According to DFT (r2SCAN), La2Ru2Ir2AsP3 (#5) has a volumetric mass density of 9.322 g/cm³, an average nearest-neighbor distance ⟨dNN⟩ of 2.513 Å, a lattice constant a of 5.659 Å, a lattice constant b of 11.48 Å, a lattice parameter c of 5.659 Å and a cell angle beta (conventional cell) of 90.07 deg.

According to DFT (PBEsol), RbNaPb2SbAs (#8) has a volumetric mass density of 5.940 g/cm³, an average nearest-neighbor distance ⟨dNN⟩ of 2.967 Å, a lattice constant a of 25.07 Å, a lattice constant b of 4.412 Å, a lattice parameter c of 7.625 Å and a cell angle beta (conventional cell) of 107.5 deg.

At the hybrid DFT (HSE06) level, ZnCdGe2N4 (#7) shows a volumetric mass density of 6.436 g/cm³, an average nearest-neighbor distance ⟨dNN⟩ of 1.923 Å, a lattice constant a of 5.303 Å, a lattice constant b of 5.542 Å, a lattice parameter c of 8.507 Å and a cell angle beta (conventional cell) of 128.5 deg.

At the DFT (r2SCAN) level, Zr6TeSe5 (P-62m) shows a volumetric mass density of 7.154 g/cm³, an average nearest-neighbor distance ⟨dNN⟩ of 2.750 Å, a lattice constant a of 6.180 Å, a lattice parameter c of 7.506 Å, a mean interatomic distance between tellurium and its 6 nearest neighbouring atoms of 2.871 Å and a mean interatomic distance between selenium and its 6 nearest neighbouring atoms of 2.771 Å.

At the DFT (r2SCAN) level, HfZrTi4N6 (Cm) shows a volumetric mass density of 7.263 g/cm³, an average nearest-neighbor distance ⟨dNN⟩ of 2.113 Å, a lattice constant a of 9.738 Å, a lattice constant b of 4.367 Å, a lattice parameter c of 6.172 Å and a cell angle beta (conventional cell) of 108.2 deg.

According to DFT (r2SCAN), K4ICl3 (#221) has a volumetric mass density of 2.298 g/cm³, an average nearest-neighbor distance ⟨dNN⟩ of 3.277 Å, a lattice constant a of 6.554 Å, a mean interatomic distance between chlorine and its 6 nearest neighbouring atoms of 3.277 Å and a mean interatomic distance between iodine and its 6 nearest neighbouring atoms of 3.277 Å.

According to DFT (r2SCAN), Li9Sb2As (#71) has a volumetric mass density of 3.194 g/cm³, an average nearest-neighbor distance ⟨dNN⟩ of 2.694 Å, a lattice constant a of 4.543 Å, a lattice constant b of 6.389 Å, a lattice parameter c of 13.65 Å and a mean interatomic distance between antimony and its 8 nearest neighbouring atoms of 2.846 Å.

At the DFT (r2SCAN) level, Al7P4As3 (R3) shows a volumetric mass density of 2.971 g/cm³, an average nearest-neighbor distance ⟨dNN⟩ of 2.389 Å, a lattice constant a of 10.40 Å, a lattice parameter c of 9.627 Å and a mean interatomic distance between arsenic and its 4 nearest neighbouring atoms of 2.447 Å.